DFT results

With r2SCAN+rVV10, we obtain for KCuZrTe$_2$S in Cmcm a plasma frequency of 0.44 eV, a rms Fermi velocity of 3.01 ×10⁵ m/s, a resistivity times mean free path of 866 ×10⁻¹⁶ Ω m², a lowest plasma frequency of 0.14 eV, a highest plasma frequency of 0.73 eV and a resistivity times mean free path along best axis of 334 ×10⁻¹⁶ Ω m².

With r2SCAN+rVV10, we obtain for UH2I2 in P-3m1, no. 164 a nearest neighbours (U–H) of 2.25 Å and a nearest neighbours (H–I) of 2.74 Å.

Calculations on LaIrIn$_2$ in Cmcm with r2SCAN (remark: metallic, and in good metals electrons carry most of the heat) yield a bulk over shear modulus of 3.31, a longitudinal sound speed of 3.56 km/s, a transverse sound speed of 1.65 km/s, a mean sound speed of 1.86 km/s, a Debye temperature of 194 K and a minimum lattice thermal conductivity of 0.47 W/(m K).

With r2SCAN, we obtain for LaCoGe in Pnma a nearest neighbours (Co–Ge) of 2.51 Å and a nearest neighbours (La–Co) of 2.94 Å.